Computed values

compound  space group  case  experiment  functional  remark  result
InSbTe3  R3m  gap: own, wavelength: 589, thickness: 500  -  r2SCAN meta-GGA  -  calculated offset of the absorption edge above E_g 0.73 eV; calculated E_P at the smallest direct gap 1.18 eV; 589 nm refractive index 4.47; birefringence (λ = 589 nm) 0.279
scheelite-type SrMoO4  I41/a  -  refractive index 1.91 (at 589 nm)  an independent-particle absorption spectrum (r2SCAN, shifted to HSE06's gap)  -  calculated offset of the absorption edge above E_g 0.26 eV; birefringence (λ = 589 nm) 0.046; 589 nm refractive index 1.99
Bi1 Sc1 Se3  Pnma, orthorhombic  gap: HSE06, wavelength: 589, thickness: 500  -  an independent-particle absorption spectrum (r2SCAN+rVV10, shifted to HSE06's gap)  -  calculated offset of the absorption edge above E_g 0.40 eV; 589 nm refractive index 3.84; birefringence (λ = 589 nm) 0.214
Nd6 Np1 O12  R-3, rhombohedral  -  -  an independent-particle absorption spectrum (r2SCAN, shifted to HSE06's gap)  4f levels left out  calculated offset of the absorption edge above E_g 0.38 eV
Ca1 Si1 Sr1  Pnma, orthorhombic  -  -  an independent-particle absorption spectrum (r2SCAN, shifted to HSE06's gap)  -  calculated offset of the absorption edge above E_g 0.06 eV
MgGe2O5  Pbam  -  -  an independent-particle absorption spectrum (r2SCAN, shifted to HSE06's gap)  -  calculated offset of the absorption edge above E_g 0.54 eV; birefringence (λ = 589 nm) 0.043; 589 nm refractive index 1.84
In1 S6 Sb3  Cmc21, orthorhombic  -  -  an independent-particle absorption spectrum (r2SCAN+rVV10, shifted to HSE06's gap)  -  calculated offset of the absorption edge above E_g 0.04 eV; birefringence (λ = 589 nm) 0.398; 589 nm refractive index 3.66
Ba2 In1 Sb1 Te5  Pnma, orthorhombic  -  -  an independent-particle absorption spectrum (r2SCAN+rVV10, shifted to HSE06's gap)  -  calculated offset of the absorption edge above E_g 0.34 eV; birefringence (λ = 589 nm) 0.842; 589 nm refractive index 3.88
Cu2 Ge1 Mg1 Te4  I-42m, tetragonal  -  -  an independent-particle absorption spectrum (r2SCAN, shifted to HSE06's gap)  -  calculated offset of the absorption edge above E_g 0.10 eV; birefringence (λ = 589 nm) 0.052; 589 nm refractive index 2.83
xenotime-type ScPO4  -  -  -  an independent-particle absorption spectrum (r2SCAN, shifted to HSE06's gap)  -  calculated offset of the absorption edge above E_g 0.31 eV; birefringence (λ = 589 nm) 0.101; 589 nm refractive index 1.83
ordered Ga0.75Al0.25Sb  P-43m, cubic  gap: own, wavelength: 589, thickness: 500  -  r2SCAN+rVV10  -  calculated offset of the absorption edge above E_g 0.16 eV; calculated E_P at the smallest direct gap 14.54 eV; 589 nm refractive index 4.57; birefringence (λ = 589 nm) 0.000
Cs2 Mg3 Te4  Ibam, orthorhombic  -  -  an independent-particle absorption spectrum (r2SCAN+rVV10, shifted to HSE06's gap)  -  calculated offset of the absorption edge above E_g 0.40 eV; birefringence (λ = 589 nm) 0.004; 589 nm refractive index 2.30